AM05 run on hexagonal CoTiGe [P6̄2m] finished: DOS within ~0.2 eV of EF = 0.832 states/eV per atom, highest spin magnetic moment among all atomic sites = 0.000 Bohr magnetons
DFT (LDA) run on TaIrCo2 [P4/mmm], +2.25% shear strain between [110] and [001] finished: DOS within ~0.2 eV of EF = 0.880 states/eV per atom, ⟨vF⟩ = 2.937 10⁵ m/s
DFT-r2SCAN run on fluorite-type CoSi2 [Fm-3m] finished: DOS within ~0.2 eV of EF = 0.330 states/eV per atom, ⟨vF⟩ = 7.713 10⁵ m/s
DFT (LDA) run on Na [Im-3m] finished: DOS within ~0.2 eV of EF = 0.460 states/eV per atom, ⟨vF⟩ = 10.64 10⁵ m/s
MS2 run on Mo finished: DOS within ~0.2 eV of EF = 0.582 states/eV per atom, ⟨vF⟩ = 8.248 10⁵ m/s, arithmetic mean of the Voigt and Reuss shear moduli = 133.6 GPa, Hill-averaged Young's modulus = 345.5 GPa, c11 = 500.1 GPa, c12 = 167.3 GPa [measured: shear modulus = 117 GPa (297 K), Young's modulus = 330 GPa (bcc, 293 K), C11 = 463 GPa (single crystal, 293 K), C12 = 176 GPa (single crystal, 293 K, ultrasonic)]
DFT (LDA) run on MgAl [P2/m], +1% uniaxial strain along [001] finished: DOS within ~0.2 eV of EF = 0.455 states/eV per atom, σ (uniaxial, tension positive) = 0.525 GPa
revTPSS run on tetragonal AlRuLa₂O₆ [P4/mmm], under 12 GPa pressure finished: DOS within ~0.2 eV of EF = 0.334 states/eV per atom
revPBE run on hexagonal HfN [P6̄m2] finished: DOS within ~0.2 eV of EF = 0.748 states/eV per atom
DFT-PBEsol run on hexagonal ZrN [P6₃/mmc], initial symmetry P3̄m1 finished: DOS within ~0.2 eV of EF = 0.263 states/eV per atom, energy relative to the P63/mmc phase = 0.00 meV atom⁻¹
rSCAN run on Ti2CN [R-3m] finished: DOS within ~0.2 eV of EF = 0.323 states/eV per atom
DFT-PBEsol run on Na2MnN2 [P-3m1] finished: DOS within ~0.2 eV of EF = 0.370 states/eV per atom, spin polarization P close to the Fermi level = 45.12 %, highest spin magnetic moment among all atomic sites = 2.326 Bohr magnetons
DFT-PBEsol run on orthorhombic MoZrP₂ [Imm2], +0.5% strain applied along the [001] axis finished: DOS within ~0.2 eV of EF = 0.288 states/eV per atom, strain energy = 0.216 meV atom⁻¹, σ (uniaxial, tension positive) = 0.899 GPa
DFT-PBEsol run on HfTiN [Pmn21], +2.4% biaxial strain in the (010) plane, other dimensions held finished: DOS within ~0.2 eV of EF = 0.494 states/eV per atom, strain energy = 20.34 meV atom⁻¹, avg. in-plane stress (+ = tension) = 9.795 GPa
vdW-DF-C09 run on rhombohedral SnAlCr₂Ti₄ [R3̄m] finished: DOS within ~0.2 eV of EF = 0.507 states/eV per atom
DFT-PBEsol run on rhombohedral SnPdCuAg [R3m] finished: DOS within ~0.2 eV of EF = 0.332 states/eV per atom
r2SCAN+rVV10 run on trigonal NbTiS₃Se [P3m1] finished: DOS within ~0.2 eV of EF = 0.471 states/eV per atom
DFT-PBE run on cubic PtGe [F4̄3m] finished: DOS within ~0.2 eV of EF = 0.440 states/eV per atom, ⟨vF⟩ = 9.183 10⁵ m/s, c11 = 100.9 GPa, c12 = 99.64 GPa, c44 = -1.15 GPa
DFT-PBE run on Pt2PbSi [Pmc21] finished: DOS within ~0.2 eV of EF = 0.432 states/eV per atom
DFT-PBEsol run on beta-RuNb finished: DOS within ~0.2 eV of EF = 1.532 states/eV per atom, ⟨vF⟩ = 3.448 10⁵ m/s
rSCAN run on fcc Ir [Fm-3m], at 15 GPa finished: DOS within ~0.2 eV of EF = 0.842 states/eV per atom, ⟨vF⟩ = 8.499 10⁵ m/s
optB88-vdW run on PtPdGe2 [Pmn21], at 2.5 GPa finished: DOS within ~0.2 eV of EF = 0.273 states/eV per atom
DFT-PBEsol run on double perovskite OsZnBa₂O₆, under 3 GPa pressure finished: DOS within ~0.2 eV of EF = 0.480 states/eV per atom, spin polarization P close to the Fermi level = 79.80 %, highest spin magnetic moment among all atomic sites = 0.778 Bohr magnetons
DFT-PBEsol run on monoclinic Co₂Fe [C2/m], (001) in-plane biaxial strain of -1.5% finished: DOS within ~0.2 eV of EF = 1.020 states/eV per atom, spin polarization P close to the Fermi level = -48.12 %, highest spin magnetic moment among all atomic sites = 2.405 Bohr magnetons, strain energy = 5.022 meV atom⁻¹, avg. in-plane stress (+ = tension) = -4.885 GPa
DFT-PBEsol run on CaCu5-type Ni₅La [P6/mmm], +1.6% (0001) biaxial strain, out-of-plane dimension fixed finished: DOS within ~0.2 eV of EF = 1.027 states/eV per atom, spin polarization P close to the Fermi level = -31.63 %, highest spin magnetic moment among all atomic sites = 0.367 Bohr magnetons, strain energy = 6.842 meV atom⁻¹, avg. in-plane stress (+ = tension) = 5.099 GPa